We ran SevenNet-l3i5 (machine-learned potential) on Ta3Hf3Sb2 (Pmm2) and found that its K$_{0}$ is 150 GPa.
When cubic SiSn (F$\bar{4}$3m, cubic) is calculated with GFN1-xTB (tight binding), the K$_{0}$ is 64 GPa.
We ran MACE-MPA-0 (machine-learned potential) on trigonal V$_{2}$NbBC$_{2}$ (P3m1, trigonal) and found that its K$_{0}$ is 297 GPa.
When Pb2Cd2SSe3 (Pm) is calculated with PBE, the K$_{0}$ is 53 GPa.